Calculated properties

With binary-encounter-Bethe (BEB) theory on G0W0 levels//ωB97X-D3(BJ), we obtain for gaseous Rh(Me-amd)(C2H4) (name: (N,N'-dimethylacetamidinato)(ethylene)rhodium) (remark: not checked against measurements) a peak total electron-impact ionization cross section of 30.8 Å² and an electron energy at the peak of the ionization cross section of 72 eV.

Calculations on SiF₄* → SiF₃* + F* on Co/Si-terminated CoSi₂(110) with r2SCAN+rVV10//rev-vdW-DF2 (remark: the same calculation in rev-vdW-DF2 missed its lab check) yield an activation barrier from the adsorbed reactant of 0.86 eV and an energy of the transition state relative to the gas-phase reactant of 0.55 eV.

With HSE06 on r2SCAN geometries, we obtain for a Zn atom (bonded to 4 O; 3.28 Å from the defect) at interstitial H (charge -1; as H on metal; nearest metals In at 1.8 Å, Ga at 1.9 Å, Ga at 2.7 Å, Ga at 3.2 Å and In at 3.2 Å) in In-Ga-Zn oxide (amorphous, 2:1:1 metal atomic ratio) (remark: such values missed their lab check; a learned potential made the glass; the structure isn't a minimum in HSE06; usually not the lowest form at this charge; includes a lasting rearrangement of the glass) a quadrupole coupling C_Q of ⁶⁷Zn of 29.6 MHz.

With DFT (r2SCAN), we obtain for an O atom (bonded to 3 Ga; 3.13 Å from the defect) at an O vacancy holding one H (charge -1; as H on metal; the missing O was bonded to 3 Ga; nearest metals Ga at 1.8 Å, Ga at 1.8 Å, Ga at 2.6 Å, Ga at 3.4 Å and Ga at 3.5 Å) in amorphous In-Ga oxide (In:Ga = 1:5) (remark: not checked against measurements; a learned potential made the glass; metals trap two of the electrons, and in HSE06 such forms are almost never as stable as charge +1; includes a lasting rearrangement of the glass; without the cell's charged background, about 0.2 eV higher per unit of positive charge; with the core hole its sign may differ) an initial-state O 1s binding-energy shift (relative to its element's mean in the defect-free film) of 0.72 eV and an initial-state O 1s binding-energy shift (relative to the same atom without the defect) of 0.13 eV.